Simulation summary

An Y_Zn center in zinc-blende ZnS was studied in DD-RSH-CAM, where its distance from the Y atom to its nearest neighbour, S (charge +1) equals 2.54 Å, its displacement of the Y atom from the lattice site (charge +1) equals 0.11 Å, its distance from the Y atom to its nearest neighbour, S (charge 0) equals 2.55 Å, its displacement of the Y atom from the lattice site (charge 0) equals 0.38 Å, its distance from the Y atom to its nearest neighbour, S (charge -1) equals 2.55 Å and its displacement of the Y atom from the lattice site (charge -1) equals 0.22 Å.